{"compound": "(100)-oriented FeLiP surface", "space_group": "P4/nmm, #129", "system": "9.1 Å film", "method": "DFT (PBE)", "remark": "doubtful: it includes the strain energy of another functional's geometry", "γ_surf [J/m^2]": 1.64}
{"compound": "wurtzite ZnO", "space_group": "P63mc", "system": "(10-10) surface, 8.4 Å film", "method": "Tersoff (force field)", "γ_surf [J/m^2]": 0.59}
{"compound": "(100)-oriented Al3Ag surface", "space_group": "C2/m, #12", "system": "4.8 Å film", "method": "DFT (PBEsol)", "remark": "doubtful: it includes the strain energy of another functional's geometry", "γ_surf [J/m^2]": 0.92}
{"compound": "(11-20)-oriented ordered Cs0.5Rb0.5Cl0.5I0.5 surface", "space_group": "R3m, #160", "system": "10.2 Å film", "method": "LAK", "remark": "doubtful: it includes the strain energy of another functional's geometry", "γ_surf [J/m^2]": 0.22}
{"compound": "(11-20)-oriented TiCs2Cl3Br3 surface", "space_group": "R3m, #160", "system": "7.4 Å film", "method": "PET-OMat-S (machine-learned potential)", "γ_surf [J/m^2]": 0.06}
{"compound": "(100)-oriented α-LiSiNO surface", "system": "5.2 Å film", "method": "DFT (PBEsol)", "remark": "doubtful: it includes the strain energy of another functional's geometry", "γ_surf [J/m^2]": 1.45}
{"compound": "(110)-oriented WTa surface", "space_group": "Cmme, #67", "system": "7.9 Å film", "method": "DFT (r2SCAN)", "γ_surf [J/m^2]": 3.37}
{"compound": "Cu2GaAlO4", "space_group": "P-3m1", "system": "(11-20) surface, 5.8 Å film", "method": "DFT (PBE)", "remark": "doubtful: it includes the strain energy of another functional's geometry", "γ_surf [J/m^2]": 0.95}
{"compound": "BaSrBi", "space_group": "Imm2", "system": "(100) surface, 7.7 Å film", "method": "PBE+D3", "remark": "doubtful: it includes the strain energy of another functional's geometry", "γ_surf [J/m^2]": 0.67}
{"compound": "rhodium metal (Rh)", "system": "(111) surface, 8.7 Å film", "method": "PET-OMAD-S (machine-learned potential)", "γ_surf [J/m^2]": 2.17}
{"compound": "(010)-oriented IrTiO4 surface", "space_group": "Cmmm, #65", "system": "6.5 Å film", "method": "DFT (PBE)", "γ_surf [J/m^2]": 0.75}
{"compound": "(100)-oriented GaIn2Sb3 surface", "space_group": "I-4m2, #119", "system": "4.5 Å film", "method": "PET-OMat-S+D3(BJ) (machine-learned potential)", "γ_surf [J/m^2]": 0.50}
{"compound": "(111)-oriented Mg3Pd surface", "space_group": "Pm-3m, #221", "system": "9.6 Å film", "method": "DFT (PBE)", "remark": "doubtful: it includes the strain energy of another functional's geometry", "γ_surf [J/m^2]": 0.79}
{"compound": "(010)-oriented Sn8AuPd surface", "space_group": "C222, #21", "system": "11.8 Å film", "method": "PET-OMAD-S (machine-learned potential)", "γ_surf [J/m^2]": 0.39}
{"compound": "Lu2InAl2As", "space_group": "Amm2", "system": "(010) surface, 8.4 Å film", "method": "PBE+D3", "remark": "doubtful: it includes the strain energy of another functional's geometry", "γ_surf [J/m^2]": 0.93}
{"compound": "BP", "space_group": "R-3m", "system": "(11-20) surface, 6.4 Å film", "method": "DFT (PBEsol)", "remark": "doubtful: it includes the strain energy of another functional's geometry", "γ_surf [J/m^2]": 2.11}
{"compound": "aluminum nitride (AlN)", "system": "(11-20) surface, 9.4 Å film", "method": "PET-OMat-S+D3(BJ) (machine-learned potential)", "γ_surf [J/m^2]": 2.73}
{"compound": "(001)-oriented orthorhombic strontium stannate surface", "space_group": "Pnma, #62", "system": "8.7 Å film", "method": "SevenNet-l3i5 (machine-learned potential)", "γ_surf [J/m^2]": 1.11}
{"compound": "(010)-oriented AlTi2Si3 surface", "space_group": "Amm2, #38", "system": "7.2 Å film", "method": "DFT (PBE)", "remark": "doubtful: it includes the strain energy of another functional's geometry", "γ_surf [J/m^2]": 2.08}
{"compound": "(311)-oriented fcc ruthenium surface", "system": "9.2 Å film", "method": "EAM (force field)", "γ_surf [J/m^2]": 2.95}
{"compound": "(10-10)-oriented Zr2HfN3 surface", "space_group": "P-3m1, #164", "system": "8.3 Å film", "method": "PET-OMAD-S (machine-learned potential)", "γ_surf [J/m^2]": 2.81}
{"compound": "(110)-oriented YGdN2 surface", "space_group": "P4/mmm, #123", "system": "4.9 Å film", "method": "MACE-MPA-0 (machine-learned potential)", "γ_surf [J/m^2]": 0.90}
{"compound": "TiWO5", "space_group": "Pmn21", "system": "(100) surface, 9.5 Å film", "method": "PET-OMat-S (machine-learned potential)", "γ_surf [J/m^2]": 0.71}
{"compound": "(10-10)-oriented CuTa surface", "space_group": "R-3m, #166", "system": "6.5 Å film", "method": "PET-OMAD-S (machine-learned potential)", "γ_surf [J/m^2]": 2.01}